Calculated properties

Zn2(BO3)(OH) (P21, #4)
functional: r2SCAN
remark: signs depend on the cell's orientation
32 component of the linear electro-optic tensor r: -1.16 pm/V
12 component of the linear electro-optic tensor r: -0.97 pm/V
43 component of the linear electro-optic tensor r: -0.86 pm/V
63 component of the linear electro-optic tensor r: -0.59 pm/V
22 component of the linear electro-optic tensor r: -0.57 pm/V
52 component of the linear electro-optic tensor r: -0.47 pm/V